We ran DFT (r2SCAN) on Ga2Al2N3P (Cmm2) (+1% biaxial strain in the (001) plane) and found that its lattice constant a is 6.678 Å, its lattice constant b is 6.771 Å, its lattice constant c is 4.633 Å, its density is 4.224 g/cm³, its mean distance to the nearest neighbour is 2.000 Å and its shortest distance from P to its first shell of neighbours is 2.200 Å.

When LaCoSn5 (P4/mmm) is calculated with PET-OMat-S (machine-learned potential), the bulk modulus is 63 GPa.

We ran DFT (PBEsol) on intermetallic BaPt₄Cd (F4̄3m) (-2% biaxial strain in the (001) plane) (remark: without LO-TO splitting) and found that its highest zone-center phonon is 218 cm-1.

When Ca4Ga6O13 (I-43m) is calculated with TM, the formation energy is -2.3 eV/atom.

When intermetallic BaEu₄Mg (P4/mmm) is calculated with PET-OMat-S (machine-learned potential), the shear modulus (Hill average) is 8.15 GPa, the Young's modulus (Hill average) is 19.74 GPa, the elastic constant C11 is 22.58 GPa, the elastic constant C12 is 3.04 GPa, the elastic constant C13 is 9.20 GPa and the elastic constant C33 is 14.45 GPa.

When BiCa₄TeSBr (I4̄m2) is calculated with DFT (PBEsol), the bulk modulus is 39 GPa.

When Ir2CrGaO8 (Immm) is calculated with rMS-RPBEl (remark: doubtful: it includes the strain energy of another functional's geometry), the formation energy is -1.0 eV/atom.

When C₂CdN₂S₂ (P2₁/c) is calculated with MACE-MPA-0+D3(BJ) (machine-learned potential) (remark: without LO-TO splitting), the highest zone-center phonon is 2144 cm-1.

We ran hybrid DFT (HSE06) on PtPd2 (P-3m1) (+1% biaxial strain in the (0001) plane) (remark: without LO-TO splitting) and found that its highest zone-center phonon is 198 cm-1.

We ran HSE12 on inverse Heusler GaFeMn₂ (F4̄3m) (-2% biaxial strain in the (001) plane) and found that its density of states within about 0.2 eV of the Fermi level is 0.292 states/eV per atom, its spin polarisation near the Fermi level is -34.92 % and its largest spin moment on one atom is 4.425 μB.

We ran PET-OMAD-S+D3(BJ) (machine-learned potential) on BiSbSeTe₂ (P2/m) (+1.5% uniaxial strain along [010]) and found that its volume is 29 Å³/atom.

We ran DFT (PBEsol) on the tantalum tungsten silicide Ta₂WSi₂ (P4/mbm) and found that its elastic constant C33 is 312.6 GPa, its elastic constant C44 is 162.8 GPa, its Poisson's ratio (Hill average) is 0.266, its longitudinal speed of sound in a polycrystal is 5.583 km/s, its transverse speed of sound in a polycrystal is 3.151 km/s and its elastic Debye temperature is 423.1 K.